Q: What does r2SCAN ΔSCF on r2SCAN+rVV10 geometries give for a surface Si atom (bonded to 3 Si, and to S of the adsorbate; 0.2 Å above the adsorbate-free surface's top heavy atom) beside reacted EtSH (split into C2H5S (on Si) and H (on Si)) on Si(111)-2×2 with adatoms plus rest atoms, clean (coverage 0.65 per nm²) (remark: its lab check passed, but had no case like this; the real surface's full reconstruction is left out; other products may be lower)?
A: The Si 2p3/2 core-level binding energy (CLBE, from the surface's pre-adsorption vacuum level, aligned to one measured peak) is 104.74 eV, the Si 2p3/2 BE shift from the substrate signal is 0.66 eV, the Si 2p3/2 BE shift from the substrate line (initial-state part only) is 0.67 eV and the final-state contribution to the Si 2p3/2 core-level shift relative to the substrate peak is -0.01 eV.